We ran LDA on MgZn4STe4 (I-4m2) (+1.5% uniaxial strain along [110]) and found that its calculated direct band gap is 1.198 eV.

We ran HSE12 on PbHgS2 (P3m1) and found that its calculated direct band gap is 1.658 eV.

We ran sX-LDA on aluminum arsenate (AlAsO4) (Cmcm, No. 63) and found that its calculated direct band gap is 4.983 eV.

We ran DD-PBE0 on Li3NbS3Se (R3m) and found that its calculated direct band gap is 5.143 eV.

We ran HSEsol on TiZr2S6 (P-31m, No. 162) and found that its calculated direct band gap is 1.827 eV.

We ran rev-vdW-DF2 on C7H8O2Te (P-1, No. 2) ([010] axis strained uniaxially by +0.75%) and found that its calculated direct band gap is 2.135 eV.

We ran HSE on Pb3Mg2Se2Te3 (R3m) and found that its calculated direct band gap is 1.304 eV.

When SnCdPb2S4 (P4mm, No. 99) (+1.5% (001) biaxial strain) is calculated with PBE0, the calculated direct band gap is 1.102 eV.

We ran HSE on CsBaP (F-43m) and found that its calculated direct band gap is 1.694 eV and its median optical transition energy is 4.309 eV.

We ran HSE on ordered Cd0.375Zn0.625S0.75Te0.25 (P3m1, No. 156) (-1.6% (0001) biaxial strain) and found that its calculated direct band gap is 1.055 eV, its E(ε) − E(0) is 4.398 meV per atom and its mean in-plane normal stress in the tension-positive convention is -1.854 GPa.

We ran HSE on cesium lead bromide (CsPbBr3) (Cmcm, No. 63) and found that its calculated direct band gap is 3.748 eV.

We ran DD-RSH-CAM on ordered Sn0.75Si0.25O2 (C222, No. 21) and found that its calculated direct band gap is 5.340 eV.